In the lab, La2Hf2O7 (pyrochlore, Fd-3m) shows a static permittivity of 22 (298 K, approximate, 25 nm epitaxial film on Si(001), high frequency, C-V accumulation capacitance). At the PBEsol level, lanthanum hafnate pyrochlore shows a static dielectric constant of 28. According to PBEsol, Sr6PbO8 (Fm-3m) has a static dielectric constant of 14.